Simulation summary

Q: What does HISS give for Pd3Ge4 (R-3m)?
A: The density of states within about 0.4 eV of the Fermi level is 0.294 states/eV per atom.

Q: What does HSEsol give for GaAuSe<sub>2</sub>(101) surface (P4<sub>2</sub>/m) (slab thickness = 13.2 Å)?
A: The ionization potential is 6.59 eV.